DFT results

We ran DFT-r2SCAN on the niobium molybdenum carbide NbMo₂C₂ (R3̄m) and found that its formation energy per atom is -0.28 eV/atom.
When the barium gallium silicide Ba₄Ga₃Si (Amm2) is calculated with optB86b-vdW, the formation energy per atom is -0.43 eV/atom.
When B6 Ba3 O16 Si2 (P1̄) is calculated with r²SCAN+rVV10, the formation energy per atom is -3.02 eV/atom.
We ran DFT-r2SCAN on Sc₆Co₅ intermetallic (Immm) and found that its formation energy per atom is -0.21 eV/atom.
We ran DFT-r2SCAN on YGaN2 (Pmma) and found that its formation energy per atom is -1.01 eV/atom.
When the scandium titanium oxide Sc₂Ti₂O₇ (Fd3̄m) is calculated with DFT-r2SCAN, the formation energy per atom is -3.50 eV/atom.
We ran DFT-r2SCAN on Fe3GaC (R-3m) and found that its formation energy per atom is 0.03 eV/atom.
When L12 MnNi₃ (Pm3̄m) is calculated with DFT-r2SCAN, the formation energy per atom is -0.20 eV/atom.
We ran optB86b-vdW on the tin telluride SnTe₅ (P2/m) and found that its formation energy per atom is -0.06 eV/atom.
We ran DFT-r2SCAN on K4 O5 Te1 (I4) and found that its formation energy per atom is -1.60 eV/atom.
When B2 O6 Sn1 Ti1 (R3̄) is calculated with DFT-r2SCAN, the formation energy per atom is -2.50 eV/atom.
We ran r²SCAN+rVV10 on In2GeSe (I-42d) and found that its formation energy per atom is -0.31 eV/atom.
We ran DFT-HSE06 on S2 Te1 Zn3 (Cc) and found that its formation energy per atom is -0.81 eV/atom.
We ran r²SCAN+rVV10 on Rb2 Sb3 Te6 (C2/m) and found that its formation energy per atom is -0.44 eV/atom.
We ran DFT-r2SCAN on the calcium platinum silicide CaPtSi₃ (I4mm) and found that its formation energy per atom is -0.68 eV/atom.
We ran DFT-r2SCAN on Ba5 I3 Te3 (C2/m) and found that its formation energy per atom is -1.96 eV/atom.